{"formula": "CHCHC(ads) on HfN(100) with Hf/N termination", "xc": "rev-vdW-DF2", "remark": "the program warned about an electronic state", "shortest bond from adsorbate C to surface N [Å]": 1.48, "shortest bond from adsorbate C to surface Hf [Å]": 2.18, "longest C-C bond length within the adsorbate [Å]": 1.45, "C-H bond length within the adsorbate [Å]": 1.10}
{"formula": "C2H2 adsorbed on TiN(111), with a full layer of NH in the places of the next N", "case": "coverage 1.08 per nm², intact", "xc": "RPBE", "remark": "an idealized termination", "shortest bond from adsorbate C to surface N [Å]": 1.41}